compound  symmetry  theory  remark  mixing energy relative to Pd and Pt in the Fm-3m structure [meV/atom]
L10 PdPt  -  WC  doubtful: it includes the strain energy of another functional's geometry  -37.95
L12 Pd3Pt  Pm-3m  DFT-PBEsol  -  -18.71